Calculated properties

crystal	case	theory	remark	result
a-HfSiO4	reaction Hf-O + CH3OH → Hf-OCH3 + H-O of one molecule with one Hf-O bond, one bond selected for low E_product, r = 1.87 Å, θ(Hf–O–Hf) = 149°, nearest neighbors of attacked Hf: 6 O, of leaving O: 2 Hf	r²SCAN on r²SCAN+rVV10 geometries	the same calculation in r2SCAN+rVV10 missed its lab check on reaction energies; a learned potential made the glass; other bonds change too; the search is unsure in glasses with a metal; the attacked bond doesn't fully break	ΔrE relative to the infinitely separated molecule and glass, negative if exoergic -1.02 eV
CH3OH* → CH3O* + H* step on ruthenium(10-15) carrying 2.4 preadsorbed N,N'-dimethylacetamidinate (Me-amd) ligands per nm²	1.69 nm² cell, Me-amd: N,N'-dimethylacetamidinate	rev-vdW-DF2	not checked against measurements	reaction energy relative to isolated adsorbed species, without coadsorbate interactions -0.55 eV
clean anatase TiO2 (001) slab	etch step *Ti + *OH + HCl(g) → *Ti-Cl + H2O(g) (HCl turning OH into H2O; once the site has reacted with 1 HCl), in-plane supercell area: 1.28 nm2	RPBE//r²SCAN+rVV10	not checked against measurements; other bonds change too; the surface is metastable, as it has a lower form	reaction energy from the separated reactants to the adsorbed products, before desorption -1.55 eV
the reaction CH2CH* → CH2* + CH* on Al/Cu-terminated η2-CuAl(001) (axes b < c < a)	-	rev-vdW-DF2	not checked against measurements	reaction energy relative to isolated adsorbed species, without coadsorbate interactions 0.04 eV
reaction HfCpCl* → Hf(Cp)* + Cl* on Si-terminated HfSi(210) (axes b < c < a)	-	optB88-vdW//rev-vdW-DF2	this method puts whole depositions too far uphill	reaction energy relative to isolated adsorbed species, without coadsorbate interactions 0.91 eV
H elimination from adsorbed SiH4 to adsorbed SiH3 on Si-terminated CoSi2(111) carrying 2.7 Cp/nm²	periodic surface cell of 1.49 square nanometres	rev-vdW-DF2	not checked against measurements; the search may have missed a lower arrangement of the layer	reaction energy relative to isolated adsorbed species, without coadsorbate interactions -0.68 eV
cyclo[C(CHCH2)CCHCHCH]* → cyclo[C(CHCH2)CCCHCH]* + H* on the Al-terminated (100) surface of NiAl	-	RPBE//rev-vdW-DF2	not checked against measurements	reaction energy relative to isolated adsorbed species, without coadsorbate interactions 0.11 eV
Ge(001)-(2×1) with no spectator adsorbates around the reaction site	reaction H* + H* → H2(g) (recombinative desorption) at facing atoms of two dimer rows (Ge-H and Ge-H), 2.56 nm² simulation cell	RPBE//r²SCAN+rVV10	not checked against measurements	ΔE to the non-interacting products (reaction energy) 0.32 eV; ΔE_rxn (adsorbed products, before desorption) 0.34 eV; E_des (product) -0.02 eV
dissociation of adsorbed HCHO into adsorbed CH2 and O on CO-precovered Ir(111) (7.8 CO per nm²)	periodic surface cell of 1.03 square nanometres	rev-vdW-DF2	not checked against measurements; the layer rearranges into a higher form than its reference, and a lower one may exist	reaction energy relative to isolated adsorbed species, without coadsorbate interactions 0.10 eV
Ta(CH3O)4(NH)* → Ta(CH3O)4* + NH* on the N-terminated ε-TaN(10-11) surface	-	rev-vdW-DF2	this method puts whole depositions too far uphill	reaction energy relative to isolated adsorbed species, without coadsorbate interactions -0.91 eV
*CH3C(CH3)OH → *CH3C(CH3)O + *H over Pt(111)	-	rev-vdW-DF2	not checked against measurements	reaction energy relative to isolated adsorbed species, without coadsorbate interactions 0.14 eV
reaction Si3H8* → SiH3SiH2* + SiH3* on Ni/Si-terminated NiSi(111) precovered with 8.6 CO per nm²	periodic surface cell of 1.16 square nanometres	optB88-vdW//rev-vdW-DF2	not checked against measurements; the surface itself rearranges; the layer rearranges into a higher form than its reference, and a lower one may exist	reaction energy relative to isolated adsorbed species, without coadsorbate interactions 0.15 eV
W(110) clean surface	reaction Cl* + AlMe2* → AlMe2Cl (ligand's removal by a reducing agent's fragment; following AlMe2Cl → AlMe2* + Cl*; the grafted Al is bonded to four W of the surface), 1.13 nm² simulation cell	RPBE//r²SCAN+rVV10	not checked against measurements; the starting surface has a lower form	ΔE to the non-interacting products (reaction energy) 1.24 eV; ΔE_rxn (adsorbed products, before desorption) 0.34 eV; E_des (product) 0.90 eV
Si(110), with one H on each top Si atom	etch step (*Si)(*SiH)2SiCl + Cl2(g) → (*SiH)2SiCl2 + *SiCl (Cl2 breaking the Si-Si back bond), 1.25 nm² cell	r²SCAN+rVV10	not checked against measurements	product energy relative to the separated reactants -2.45 eV
H loss from cyclo[CH2CH2CHCHCH2CHCHCH]* to the surface, giving cyclo[CH2CHCHCH2CHCHCHCH]* + H*, on Rh(100)	-	rev-vdW-DF2	not checked against measurements	reaction energy relative to isolated adsorbed species, without coadsorbate interactions -0.61 eV
surface reaction CH3N(C)CHCO_ads → CH3N(C)CH_ads + CO_ads over Co(0001)	-	r²SCAN+rVV10//rev-vdW-DF2	not checked against measurements	reaction energy relative to isolated adsorbed species, without coadsorbate interactions 0.27 eV